Calculated properties

LaRhF6 (space group Fm-3m) | r2SCAN meta-GGA (remark: has imaginary modes) | wavenumber of the highest-lying longitudinal polar phonon: 621 cm^-1
YAl7N8 (space group Cm) | r2SCAN meta-GGA | wavenumber of the highest-lying longitudinal polar phonon: 878 cm^-1
Cu2SiS3 (space group Cmc21) | r2SCAN meta-GGA | wavenumber of the highest-lying longitudinal polar phonon: 583 cm^-1
vlodavetsite (Ca2Al(SO4)2ClF2·4H2O) | r2SCAN meta-GGA | wavenumber of the highest-lying longitudinal polar phonon: 3551 cm^-1
Y2ZrS5 (space group Pnma) | r2SCAN meta-GGA | wavenumber of the highest-lying longitudinal polar phonon: 368 cm^-1
Hf3SiO8 (space group P-43m) | r2SCAN meta-GGA | wavenumber of the highest-lying longitudinal polar phonon: 894 cm^-1
ZnBeSe2 (space group I-42d) | r2SCAN meta-GGA | wavenumber of the highest-lying longitudinal polar phonon: 519 cm^-1
KAsSe2 (space group Cc) | r²SCAN and r²SCAN+rVV10 | wavenumber of the highest-lying longitudinal polar phonon: 296 cm^-1
NiPtO3 (space group R-3) | r²SCAN+U and HSE06 | wavenumber of the highest-lying longitudinal polar phonon: 670 cm^-1
manganese germanium nitride (space group Pna21) | r²SCAN and HSE06 | wavenumber of the highest-lying longitudinal polar phonon: 801 cm^-1
CaGaTaO5 (space group C2/c) | r2SCAN meta-GGA | wavenumber of the highest-lying longitudinal polar phonon: 824 cm^-1
ν-dysprosium borate | r2SCAN meta-GGA | wavenumber of the highest-lying longitudinal polar phonon: 1486 cm^-1
Rb2CrCl5·H2O (space group Pnma) | r²SCAN+U and HSE06 | wavenumber of the highest-lying longitudinal polar phonon: 3546 cm^-1
HgZnS2 (space group I-42d) | r2SCAN meta-GGA | wavenumber of the highest-lying longitudinal polar phonon: 330 cm^-1
trigonal lithium potassium sulfate | r2SCAN meta-GGA | wavenumber of the highest-lying longitudinal polar phonon: 1202 cm^-1
Li4P4O8N4H4·4H2O (space group P-1) | r2SCAN meta-GGA | wavenumber of the highest-lying longitudinal polar phonon: 3560 cm^-1
PbCu(SO4)(OH)2 (space group P21/m) | r²SCAN+rVV10 and HSE06 | wavenumber of the highest-lying longitudinal polar phonon: 3574 cm^-1
Ag3NbTe2S2 (space group Cmm2) | r²SCAN and r²SCAN+rVV10 | wavenumber of the highest-lying longitudinal polar phonon: 399 cm^-1
plutonium trifluoride (space group P63/mmc) | r²SCAN and HSE06 | wavenumber of the highest-lying longitudinal polar phonon: 458 cm^-1
strontium chlorophosphate (space group P63/m) | r2SCAN meta-GGA | wavenumber of the highest-lying longitudinal polar phonon: 1102 cm^-1
β-bismuth monoiodide | r²SCAN and r²SCAN+rVV10 | wavenumber of the highest-lying longitudinal polar phonon: 136 cm^-1
KIn(TeO3)2 (space group Pnma) | r2SCAN meta-GGA | wavenumber of the highest-lying longitudinal polar phonon: 813 cm^-1
CuGaAl4Se8 (space group P-42m) | r2SCAN meta-GGA | wavenumber of the highest-lying longitudinal polar phonon: 424 cm^-1
α-quartz-type gallium arsenate | r2SCAN meta-GGA | wavenumber of the highest-lying longitudinal polar phonon: 963 cm^-1
rubidium hexafluorosilicate (space group Fm-3m) | r2SCAN meta-GGA | wavenumber of the highest-lying longitudinal polar phonon: 791 cm^-1
Sr3CoRhO6 (space group C2/c) | r²SCAN+U and HSE06 | wavenumber of the highest-lying longitudinal polar phonon: 657 cm^-1
Mg2P2Se6 (space group C2/m) | r²SCAN and r²SCAN+rVV10 | wavenumber of the highest-lying longitudinal polar phonon: 459 cm^-1
Ag2CuPS4 (space group I-4) | r2SCAN meta-GGA | wavenumber of the highest-lying longitudinal polar phonon: 507 cm^-1
aluminum monoxycarbide (space group Pna21) | r2SCAN meta-GGA | wavenumber of the highest-lying longitudinal polar phonon: 960 cm^-1
BaIn(BF4)F2 (space group P1) | r2SCAN meta-GGA | wavenumber of the highest-lying longitudinal polar phonon: 1158 cm^-1
La2MgCrO6 (space group C2/m) | r²SCAN+U and HSE06 | wavenumber of the highest-lying longitudinal polar phonon: 740 cm^-1
tin(IV) sulfite (space group P21/c) | r2SCAN meta-GGA | wavenumber of the highest-lying longitudinal polar phonon: 1048 cm^-1